First-principles data

r²SCAN shifted to the HSE06 gap gives hafnium carbodiimide (space group Pbcn) an onset of direct absorption at 1 per μm of 4.11 eV, a calculated onset above band gap of 0.25 eV, an onset of direct absorption at 10 per μm of 4.20 eV, a direct absorption at 589 nm of 0.00 per μm and an efficiency of an ideal solar cell 0.5 μm thick by direct absorption of 0.0 %.
r²SCAN predicts that LaRh₂Bi₃ (space group Pmc2₁) has a colour CIELAB (L*) of 77, a colour CIELAB (a*) of -3, a colour CIELAB (b*) of 3 and a colour CIELAB (C*) of 4.